First-principles data

rubidium copper palladium selenide (RbCuPdSe5) (P21/m) by r²SCAN => density ρ 5.21 g cm⁻³, energy above the lowest-energy combination of other phases -15 meV per atom, crystal binding energy relative to isolated atoms 3.18 eV atom⁻¹
strontium cobalt oxide (SrCo2O4) (P21/m) by r2SCAN+U => density ρ 5.57 g cm⁻³, energy above the lowest-energy combination of other phases -30 meV per atom
NiSi2P3 (Cc) by r²SCAN => density ρ 3.35 g cm⁻³, energy above the lowest-energy combination of other phases 27 meV per atom, crystal binding energy relative to isolated atoms 4.32 eV atom⁻¹, density of states at the Fermi level 0.39 per eV per atom
C1 Nb2 Se2 (P-3m1) by vdW-DF3-opt2 => density ρ 6.90 g cm⁻³, energy above the lowest-energy combination of other phases -64 meV per atom, density of states at the Fermi level 0.20 per eV per atom
RbNa3Mg4F12 (Im-3) by r²SCAN => density ρ 3.38 g cm⁻³, energy above the lowest-energy combination of other phases 14 meV per atom, crystal binding energy relative to isolated atoms 4.57 eV atom⁻¹
Zr-Mo-Bi compound Zr6MoBi2 (P-62m) by r²SCAN => density ρ 8.57 g cm⁻³, energy above the lowest-energy combination of other phases 14 meV per atom, crystal binding energy relative to isolated atoms 5.22 eV atom⁻¹, density of states at the Fermi level 0.59 per eV per atom
Ca2 Li1 N3 Si1 (C2/m) by r²SCAN => density ρ 2.98 g cm⁻³, energy above the lowest-energy combination of other phases 28 meV per atom, crystal binding energy relative to isolated atoms 4.76 eV atom⁻¹
yttrium ruthenium telluride (Y2Ru2Te) (R-3m) by r²SCAN => density ρ 6.90 g cm⁻³, energy above the lowest-energy combination of other phases 49 meV per atom, crystal binding energy relative to isolated atoms 5.40 eV atom⁻¹, density of states at the Fermi level 0.65 per eV per atom
Br4 I2 Zr3 (Cm) by rev-vdW-DF2 => density ρ 5.79 g cm⁻³, energy above the lowest-energy combination of other phases 13 meV per atom
InOCl (indium oxychloride) (Pmmn) by rev-vdW-DF2 => density ρ 4.64 g cm⁻³, energy above the lowest-energy combination of other phases -5 meV per atom [experiment: density 4.64 g/cm³]
sodium molybdenum sulfide (NaMo2S4) (Pnnm) by r²SCAN => density ρ 4.21 g cm⁻³, energy above the lowest-energy combination of other phases 93 meV per atom, crystal binding energy relative to isolated atoms 4.39 eV atom⁻¹, density of states at the Fermi level 0.58 per eV per atom
elpasolite K2NaScF6 by r2SCAN+rVV10 => density ρ 2.93 g cm⁻³, energy above the lowest-energy combination of other phases -31 meV per atom, crystal binding energy relative to isolated atoms 4.86 eV atom⁻¹